DFT results

compound	symmetry	case	method	strain-induced change in total energy [meV atom⁻¹]	average in-plane stress (tensile positive) [GPa]
YLuRu6C4	P6/mmm	+1.5% biaxial strain in the (0001) plane	SevenNet-l3i5 (machine-learned potential)	7.562	6.380